Computed values

| Crystal | Space group | Functional | Formation enthalpy [eV/atom] |
|---|---|---|---|
| NaOsF6 | #148 | r2SCAN+rVV10 | -2.36 |